Q: What does HSE06 hybrid DFT give for Ni₂GaS₃ [Cc, no. 9] (remark: doubtful: it includes the strain energy of another functional's geometry)?
A: The formation energy is -0.43 eV atom⁻¹.

Q: What does HSE06 hybrid DFT give for the (110) surface of Mg4Rh5Ge [P4/mmm] (8.6 Å film)?
A: The work function Φ is 4.34 eV.